Simulation summary

NiMgGe$_2$O$_6$ (R3), element: O
functional: harmonic phonons in HSE06 (as a correction to r2SCAN's, with PBEsol+U's Born charges)
rms vibrational amplitude of oxygen along a single axis at 0 K with the HSE06 hybrid functional: 0.0492 angstrom
rms vibrational amplitude of oxygen along a single axis at 298 K with the HSE06 hybrid functional: 0.064 angstrom

WMg$_3$O$_6$ (R-3), element: O
functional: harmonic phonons in HSE06 (as a correction to r2SCAN's)
rms vibrational amplitude of oxygen along a single axis at 0 K with the HSE06 hybrid functional: 0.0551 angstrom
rms vibrational amplitude of oxygen along a single axis at 298 K with the HSE06 hybrid functional: 0.08 angstrom